Formula	Case	Functional	Result
clean Si(001)-(2×1)	reaction SiH2Cl2(g) → SiHCl2* + H* (dissociative adsorption) at the two atoms of one dimer (bare Ge and bare Ge), 2.36 nm² slab cell	r2SCAN+rVV10	new Si-Ge bond length in the product 2.36 Å; new H-Ge bond length in the product 1.53 Å
clean Ge(001)-(2×1)	reaction SiCl2(g) → SiCl2* (addition to dangling bonds; the Si atom bridges the two sites) at neighbouring atoms of two dimers in one row (bare Ge and bare Ge), 2.56 nm² slab cell	r2SCAN+rVV10	Si–Ge bond distance in the final state (FS) for the shorter of the two new bonds 2.46 Å; final-state Si–Ge bond length (longer of the two bonds formed) 2.47 Å